Calculated properties

According to binary-encounter-Bethe (BEB) theory on Hartree-Fock orbitals with an ωB97M-V threshold, gaseous HfCp2Cl (name: chlorobis(cyclopentadienyl)hafnium) (remark: not checked against measurements; Hartree-Fock's electronic state may differ from DFT's) has a total electron impact ionisation cross-section at 50 eV of 27.7 Å², a total electron impact ionisation cross-section at 70 eV of 29.0 Å², a total electron impact ionisation cross-section at 100 eV of 28.0 Å², a total electron impact ionisation cross-section at 200 eV of 22.0 Å², a total electron impact ionisation cross-section at 500 eV of 12.8 Å² and a total electron impact ionisation cross-section at 1000 eV of 7.74 Å².